{"formula": "Cd2ZnSeTe2", "sg": "P3m1", "case": "-0.8% biaxial strain in the (10-10) plane", "xc": "DFT (PBEsol)", "ΔE vs. the undeformed cell [meV atom⁻¹]": 1.009, "average in-plane stress (σxx + σyy)/2 (tensile > 0) [GPa]": -0.583}
{"formula": "NbTaMo2", "sg": "Fm-3m", "case": "under biaxial strain of -2% in the (001) plane", "xc": "SevenNet-0 (machine-learned potential)", "ΔE vs. the undeformed cell [meV atom⁻¹]": 8.927, "average in-plane stress (σxx + σyy)/2 (tensile > 0) [GPa]": -4.119}
{"formula": "SnSe", "case": "sheet, -0.75% biaxial strain in its plane", "xc": "PET-OMat-S (machine-learned potential)", "ΔE vs. the undeformed cell [meV atom⁻¹]": 1.281, "average in-plane stress (tensile positive) [N/m]": -0.599}
{"formula": "CdI2-type hafnium diselenide", "case": "under biaxial strain of -1.6% in the (0001) plane", "xc": "PET-OMAD-S+D3(BJ) (machine-learned potential)", "ΔE vs. the undeformed cell [meV atom⁻¹]": 4.519, "average in-plane stress (σxx + σyy)/2 (tensile > 0) [GPa]": -2.044}
{"formula": "CdZn3Te4", "sg": "P3m1", "case": "+1.5% axial strain along [0001] at fixed cross-section", "xc": "Stillinger-Weber (force field)", "ΔE vs. the undeformed cell [meV atom⁻¹]": 1.583, "σ (uniaxial, tension positive) [GPa]": 1.148}
{"formula": "vanadium dioxide (VO2)", "sg": "I4/mmm", "case": "under biaxial strain of -0.5% in the (100) plane", "xc": "MACE-MPA-0 (machine-learned potential)", "ΔE vs. the undeformed cell [meV atom⁻¹]": 0.190, "average in-plane stress (σxx + σyy)/2 (tensile > 0) [GPa]": -0.240}
{"formula": "InGa5N6", "sg": "Cm", "case": "under biaxial strain of +4.5% in the (001) plane", "xc": "DFT (PBEsol)", "ΔE vs. the undeformed cell [meV atom⁻¹]": 42.26, "average in-plane stress (σxx + σyy)/2 (tensile > 0) [GPa]": 12.34}
{"formula": "SnGe2Se3", "sg": "P-3m1", "case": "(0001)-plane biaxial strain: +3%, cell clamped out of plane", "xc": "DFT (PBEsol)", "ΔE vs. the undeformed cell [meV atom⁻¹]": 17.16, "average in-plane stress (σxx + σyy)/2 (tensile > 0) [GPa]": 3.737}
{"formula": "Cd3S2Se", "sg": "P3m1", "case": "(0001)-plane biaxial strain: +1.5%, cell clamped out of plane", "xc": "Stillinger-Weber (force field)", "ΔE vs. the undeformed cell [meV atom⁻¹]": 5.146, "average in-plane stress (σxx + σyy)/2 (tensile > 0) [GPa]": 2.074}
{"formula": "ceria (CeO2)", "sg": "Fm-3m", "case": "-1% strain applied along the [110] axis", "xc": "PET-OMat-S (machine-learned potential)", "ΔE vs. the undeformed cell [meV atom⁻¹]": 0.672, "σ (uniaxial, tension positive) [GPa]": -1.596}
{"formula": "L10 PtPd", "case": "under biaxial strain of -1% in the (001) plane", "xc": "MACE-MPA-0 (machine-learned potential)", "ΔE vs. the undeformed cell [meV atom⁻¹]": 2.038, "average in-plane stress (σxx + σyy)/2 (tensile > 0) [GPa]": -2.182}
{"formula": "Zn4Te3S", "sg": "P-43m", "case": "-0.8% biaxial strain in the (001) plane", "xc": "PET-OMAD-S (machine-learned potential)", "ΔE vs. the undeformed cell [meV atom⁻¹]": 0.688, "average in-plane stress (σxx + σyy)/2 (tensile > 0) [GPa]": -0.549}